DFT results

SevenNet-0 (machine-learned potential) predicts that Zn3SeTe2 (P3m1) (+2% biaxial strain parallel to (0001)) has a strain energy Es of 5.459 meV atom⁻¹ and a mean in-plane stress (negative in compression) of 1.540 GPa.

rigid-ion Morse (force field) gives Mg2TiSiO6 (R3) (-3% uniaxial strain parallel to [1-100]) a strain energy Es of 7.721 meV atom⁻¹ and a σ_uniaxial (tensile > 0) of -8.546 GPa.

r2SCAN gives ZnInAlO4 (Imma) (-1.5% uniaxial strain parallel to [010]) a strain energy Es of 1.642 meV atom⁻¹ and a σ_uniaxial (tensile > 0) of -3.192 GPa.

PBEsol gives Ge2STe (Cm) (-1% biaxial strain in the (100) plane) a strain energy Es of 1.486 meV atom⁻¹ and a mean in-plane stress (negative in compression) of -1.059 GPa.

r2SCAN predicts that ordered NbAs0.375P0.625 (Cm) (+1% biaxial strain parallel to (001)) has a strain energy Es of 3.045 meV atom⁻¹ and a mean in-plane stress (negative in compression) of 2.966 GPa.

PET-OMat-S (machine-learned potential) predicts that Fe2CoPd (Cmmm) (+2% biaxial strain in the (010) plane) has a strain energy Es of 2.420 meV atom⁻¹ and a mean in-plane stress (negative in compression) of 1.446 GPa.

PBE predicts that LaIr3Si2 (P6/mmm) (-2% biaxial strain parallel to (0001)) has a strain energy Es of 15.46 meV atom⁻¹ and a mean in-plane stress (negative in compression) of -7.383 GPa.

PBE gives ordered Hg0.5Zn0.5S (P3m1) (+0.8% uniaxial strain parallel to [0001]) a strain energy Es of 0.411 meV atom⁻¹ and a σ_uniaxial (tensile > 0) of 0.730 GPa.

PBEsol predicts that Ge3Si (P3m1) (-0.75% biaxial strain in the (0001) plane) has a strain energy Es of 1.492 meV atom⁻¹ and a mean in-plane stress (negative in compression) of -1.446 GPa.

PET-OMat-S (machine-learned potential) predicts that HfWO5 (Pmn21) (-2% biaxial strain parallel to (010)) has a strain energy Es of 14.70 meV atom⁻¹ and a mean in-plane stress (negative in compression) of -8.296 GPa.

PBE predicts that KCuZrS3 (Cmcm) (-1% biaxial strain parallel to (100)) has a strain energy Es of 1.596 meV atom⁻¹ and a mean in-plane stress (negative in compression) of -1.052 GPa.

PBEsol predicts that In4Al2B2Sb3As5 (Amm2) ([100]–[010] shear strain: +2.25%) has a strain energy Es of 0.792 meV atom⁻¹ and a shear stress of 0.443 GPa.

PET-OMat-S (machine-learned potential) predicts that Pb2TiVS6 (Pmm2) (+1.6% biaxial strain parallel to (001)) (remark: doubtful: it relaxed to a cell whose proportions differ from the given one's by over 8%) has a strain energy Es of 3.191 meV atom⁻¹ and a mean in-plane stress (negative in compression) of 1.270 GPa.

LDA predicts that BaSrTi2O6 (Fm-3m) (-2.4% biaxial strain parallel to (110)) has a strain energy Es of 19.22 meV atom⁻¹ and a mean in-plane stress (negative in compression) of -10.85 GPa.

rigid-ion Morse (force field) predicts that MgSiO3 (Pbcn) (+2.4% biaxial strain in (001), no Poisson relaxation) has a strain energy Es of 7.237 meV atom⁻¹ and a mean in-plane stress (negative in compression) of 3.990 GPa.

PBE gives a two-dimensional crystal of ZrMoS4 (strained +1% along both in-plane axes) a strain energy Es of 2.792 meV atom⁻¹ and a mean in-plane stress (σxx + σyy)/2 (negative in compression) of 1.220 N/m.

LDA predicts that trigonal Te (P3121) (+1% biaxial strain parallel to (0001)) has a strain energy Es of 0.924 meV atom⁻¹ and a mean in-plane stress (negative in compression) of 0.467 GPa.

PET-MAD-S 1.6 (machine-learned potential) gives Hf2TiN3 (Immm) (+3% biaxial strain in (010), no Poisson relaxation) a strain energy Es of 32.45 meV atom⁻¹ and a mean in-plane stress (negative in compression) of 14.31 GPa.

PET-MAD-S 1.6 (machine-learned potential) predicts that AgNiAsCl (R3m) (+1.5% biaxial strain parallel to (0001)) has a strain energy Es of 2.554 meV atom⁻¹ and a mean in-plane stress (negative in compression) of 1.457 GPa.

PET-OMAD-S (machine-learned potential) gives tetragonal perovskite BaTiO3 (+1% biaxial strain parallel to (001)) a strain energy Es of 2.163 meV atom⁻¹ and a mean in-plane stress (negative in compression) of 2.697 GPa.

MACE-MPA-0 (machine-learned potential) predicts that ordered Mg0.5Zn0.5O (R-3m) (+1% uniaxial strain parallel to [11-20]) has a strain energy Es of 0.675 meV atom⁻¹ and a σ_uniaxial (tensile > 0) of 2.160 GPa.

PBE predicts that Mg2SnSiN4 (I-4) (-0.75% uniaxial strain parallel to [100]) has a strain energy Es of 0.299 meV atom⁻¹ and a σ_uniaxial (tensile > 0) of -0.999 GPa.

MACE-MPA-0 (machine-learned potential) predicts that Sc3In2N5 (I4/mmm) (+1.5% biaxial strain in the (110) plane) has a strain energy Es of 4.995 meV atom⁻¹ and a mean in-plane stress (negative in compression) of 4.242 GPa.

PET-OMat-S (machine-learned potential) predicts that Co (Fm-3m) (+2.4% biaxial strain in (001), no Poisson relaxation) has a strain energy Es of 15.31 meV atom⁻¹ and a mean in-plane stress (negative in compression) of 8.935 GPa.